crystal & system & method & remark & result \\
\hline
Si(100)-(2×1), with one OH and one H on each dimer, and every OH on the same side of the row & C atom (in a molecule with no bond to the surface; bonded to H, C and N; C-C 1.37 Å, C-N 1.38 Å) of intact adsorbed imidazole, coverage 0.85 per nm² & PBEsol ΔSCF on r2SCAN+rVV10 geometries & the surface is metastable, as it has a lower form & binding energy Eb of the carbon 1s level with respect to the vacuum level of the surface without adsorbates (calibrated to one measured line) 290.73 eV \\
α-cristobalite SiO2(101) with 2.4 OSiMe3 and 2.4 OH per nm² & C atom (in a molecule with no bond to the surface; bonded to 2 C and Si) of intact adsorbed SiPh(OMe)3, coverage 0.61 per nm² & r2SCAN ΔSCF on r2SCAN+rVV10 geometries & its lab check passed, but had no case like this; one of several forms of this termination & binding energy Eb of the carbon 1s level with respect to the vacuum level of the surface without adsorbates (calibrated to one measured line) 289.38 eV \\
hydroxylated anatase TiO₂(001) surface (4.7 terminal OH/nm²) & C atom (in C12H21O2Ti; bonded to 3 H and O; one of 2 alike) of the adsorbed product of the step O-H* + Ti(C5Me5)(OMe)3 → O-Ti(C5Me5)(OMe)2* + MeOH, adsorbate coverage of 0.78 per nm² & PBEsol ΔSCF on r2SCAN+rVV10 geometries & its lab check passed, but had no case like this; the real surface's full reconstruction is left out; the product may have lower forms & binding energy Eb of the carbon 1s level with respect to the vacuum level of the surface without adsorbates (calibrated to one measured line) 291.37 eV \\
hydroxylated monoclinic HfO2(001), with 7.6 bridging OH per nm² & C atom (in C3H8HfN; bonded to 3 H and C) of the adsorbed product of the step O-H* + (O)2Hf(NEtMe)2* → (O)3Hf(NEtMe)* + HNEtMe (earlier: Hf(NEtMe)4 binds at O-H and loses NEtMe as HNEtMe, then the grafted group loses NEtMe as HNEtMe to another O-H), coverage 0.95 per nm² & HSE06 ΔSCF on r2SCAN+rVV10 geometries & its lab check passed, but had no case like this; the product may have lower forms & binding energy Eb of the carbon 1s level with respect to the vacuum level of the surface without adsorbates (calibrated to one measured line) 290.07 eV \\
OH-terminated m-ZrO₂(1̄11) (4.5 bridging OH nm⁻²) & C atom (bonded to 3 H and In; 3.5 Å above the adsorbate-free surface's top heavy atom) of intact adsorbed InMe3, adsorbate coverage of 0.75 per nm² & r2SCAN ΔSCF on r2SCAN+rVV10 geometries & its lab check passed, but had no case like this; a bond of the surface opens & binding energy Eb of the carbon 1s level with respect to the vacuum level of the surface without adsorbates (calibrated to one measured line) 287.88 eV \\
adsorbate-free Cu (111) facet & C atom (bonded to 3 H and O; one of 3 alike) of intact adsorbed SiPh(OMe)3, adsorbate coverage of 0.67 per nm² & r2SCAN ΔSCF on r2SCAN+rVV10 geometries & its lab check passed, but had no case like this & binding energy of the C 1s photoemission line (zero at the Fermi level, calibrated using one measured line) 286.67 eV \\
F/AlN(0001) at θ = 0.75 F per surface Al & C atom (bonded to 3 H and Al, and to Al of the surface; one of 2 alike) of intact adsorbed AlMe3, adsorbate coverage of 1.00 per nm² & r2SCAN ΔSCF on r2SCAN+rVV10 geometries & its lab check passed, but had no case like this; the slab has an unscreened polarization field; the slab's own field lowers the top's lines by roughly 0.55 eV against the substrate's; a bond of the surface opens & binding energy Eb of the carbon 1s level with respect to the vacuum level of the surface without adsorbates (calibrated to one measured line) 290.08 eV \\
Al₂O₃(0001) (α phase, clean surface) & C atom (bonded to 2 C and 2 Co) of intact adsorbed dicobalt hexacarbonyl tert-butylacetylene, adsorbate coverage of 0.73 per nm² & PBEsol ΔSCF on r2SCAN+rVV10 geometries & its lab check passed, but had no case like this; a bond of the surface opens & binding energy Eb of the carbon 1s level with respect to the vacuum level of the surface without adsorbates (calibrated to one measured line) 290.33 eV \\
β-Si3N4(10-10) with 4.5 NH2 and 4.5 NH per nm² & C atom (bonded to 3 H and Ga; C-Ga 2.00 Å; one of 2 alike) of intact adsorbed GaMe3, coverage 0.76 per nm² & PBEsol ΔSCF on r2SCAN+rVV10 geometries & its lab check passed, but had no case like this & binding energy Eb of the carbon 1s level with respect to the vacuum level of the surface without adsorbates (calibrated to one measured line) 287.71 eV \\
Cl-terminated Si₀.₅Ge₀.₅(100)-(2×1) (one Cl per dimer atom) & C atom (in C2H5; bonded to 2 H and C, and to Si of the surface) of reacted AlEt3 (split into C4H10AlCl (with Cl from the slab, with no bond to the surface) and C2H5 (on Si)), adsorbate coverage of 0.82 per nm² & r2SCAN ΔSCF on r2SCAN+rVV10 geometries & its lab check passed, but had no case like this; one random arrangement of the alloy; other products may be lower & binding energy Eb of the carbon 1s level with respect to the vacuum level of the surface without adsorbates (calibrated to one measured line) 289.29 eV \\
adsorbate-free Ta (110) facet & C atom (in C5MoO5; bonded to O and Mo; one of 2 alike) of the adsorbed product of the step Mo(CO)6 → Mo(CO)5* + CO*, adsorbate coverage of 0.81 per nm² & RPBE ΔSCF on r2SCAN+rVV10 geometries & its lab check passed, but had no case like this; the product may have lower forms & binding energy of the C 1s photoemission line (zero at the Fermi level, calibrated using one measured line) 285.60 eV \\
(010)-oriented β-Ga₂O₃ with a hydroxylated surface (terminal OH: 5.8 × 10¹⁴ cm⁻², bridging OH: 5.8 × 10¹⁴ cm⁻²) & C atom (in C2F3O2; bonded to 3 F and C) of the adsorbed product of the step OH* + CF3COOH → O2CCF3* + H2O, adsorbate coverage of 0.73 per nm² & PBEsol ΔSCF on r2SCAN+rVV10 geometries & its lab check passed, but had no case like this; the product may have lower forms & binding energy Eb of the carbon 1s level with respect to the vacuum level of the surface without adsorbates (calibrated to one measured line) 297.46 eV \\
clean NiSi(010) slab (Miller indices referred to the Pnma cell with b shortest) & C atom (bonded to 3 H and N; one of 4 alike) of intact adsorbed W(NtBu)2(NMe2)2, adsorbate coverage of 0.44 per nm² & r2SCAN ΔSCF on r2SCAN+rVV10 geometries & its lab check passed, but had no case like this; the thin slab distorts; the surface is metastable, as it has a lower form; partly dissociated, with a bond stretched by over 18% & binding energy of the C 1s photoemission line (zero at the Fermi level, calibrated using one measured line) 285.51 eV \\
bare Ge(100), with buckled dimers (p(2×2)) & C atom (in C9H17N2Zr; bonded to 3 H and N; one of 4 alike) of the adsorbed product of the step ZrCp(NMe2)3 → Zr(C5H5)(NMe2)2* + NMe2*, coverage 0.78 per nm² & HSE06 ΔSCF on r2SCAN+rVV10 geometries & its lab check passed, but had no case like this; the product may have lower forms & binding energy Eb of the carbon 1s level with respect to the vacuum level of the surface without adsorbates (calibrated to one measured line) 290.60 eV \\
HfO₂/SiO₂ on s-Si₀.₇₅Ge₀.₂₅(001) (pseudomorphic to Si) & added C atom (bonded to 3 H at 1.09 Å and 1 Si at 1.86 Å; 1.3 Å into the amorphous SiO2 from the Si0.75Ge0.25/SiO2 interface at the channel's lower face) at a Si dangling bond (backed by two Ge and one O) with added CH3 (charge 0; 1.1 Å into the amorphous SiO2 from the Si0.75Ge0.25/SiO2 interface at the channel's lower face) in a stack & PBEsol ΔSCF on HSE06 geometries & atoms' shifts narrowly missed their lab check; one small model of the interface; the alloy is an ordered stand-in & C 1s line position on the binding-energy scale (Si₀.₇₅Ge₀.₂₅ VBM at zero, calibrated to one measured line) 284.09 eV \\
bare, unpassivated (001) surface of the C54 polymorph of TiSi₂ & C atom (bonded to 3 H and C; one of 4 alike) of intact adsorbed Hf(NEtMe)4, adsorbate coverage of 0.64 per nm² & RPBE ΔSCF on r2SCAN+rVV10 geometries & its lab check passed, but had no case like this; the thin slab distorts; the surface is metastable, as it has a lower form; the hole is probably overscreened in this small cell & binding energy of the C 1s photoemission line (zero at the Fermi level, calibrated using one measured line) 285.54 eV \\
TiN(100) (clean surface) & C atom (in CO; bonded to O, and to Ti of the surface) of the adsorbed product of the step CCTBA → CO* + C11H10Co2O5* (CCTBA dissociates at its Co-C bond), adsorbate coverage of 0.86 per nm² & r2SCAN ΔSCF on r2SCAN+rVV10 geometries & its lab check passed, but had no case like this; the product may have lower forms & binding energy of the C 1s photoemission line (zero at the Fermi level, calibrated using one measured line) 285.92 eV \\
adsorbate-free Pd (111) facet & C atom (in C5H5; bonded to H and 2 C, and to Pd of the surface; one of 5 alike) of reacted MgCp2 (split into C5H5Mg (on Pd) and C5H5 (on Pd)), adsorbate coverage of 0.95 per nm² & RPBE ΔSCF on r2SCAN+rVV10 geometries & its lab check passed, but had no case like this; other products may be lower & binding energy of the C 1s photoemission line (zero at the Fermi level, calibrated using one measured line) 284.10 eV \\
adsorbate-free W (110) facet & C atom (bonded to 3 H and N; one of 6 alike) of intact adsorbed SiH(NMe2)3, adsorbate coverage of 0.88 per nm² & RPBE ΔSCF on r2SCAN+rVV10 geometries & its lab check passed, but had no case like this; at best metastable, as a reacted form is lower & binding energy of the C 1s photoemission line (zero at the Fermi level, calibrated using one measured line) 285.61 eV \\
adsorbate-free Mo (110) facet & C atom (bonded to 3 H and O; one of 3 alike) of intact adsorbed Si(nPr)(OMe)3, adsorbate coverage of 0.65 per nm² & r2SCAN ΔSCF on r2SCAN+rVV10 geometries & its lab check passed, but had no case like this; at best metastable, as a reacted form is lower & binding energy of the C 1s photoemission line (zero at the Fermi level, calibrated using one measured line) 286.79 eV \\
bare Pt(111) & C atom (bonded to 3 H and N; one of 8 alike) of intact adsorbed Hf(NMe2)4, coverage 0.94 per nm² & r2SCAN ΔSCF on r2SCAN+rVV10 geometries & its lab check passed, but had no case like this & binding energy of the C 1s photoemission line (zero at the Fermi level, calibrated using one measured line) 284.58 eV \\
diamond(100)-2×1, clean, symmetric-dimer model & surface C atom (bonded to 3 C, and to C of the adsorbate; 0.1 Å above the adsorbate-free surface's top heavy atom; one of 2 alike) beside reacted acetylacetone (enol) (split into C5H7O2 (on C) and H (on C)), adsorbate coverage of 0.99 per nm² & HSE06 ΔSCF on r2SCAN+rVV10 geometries & other products may be lower & binding energy Eb of the carbon 1s level with respect to the vacuum level of the surface without adsorbates (calibrated to one measured line) 290.64 eV; C 1s CLS relative to the substrate component -0.36 eV \\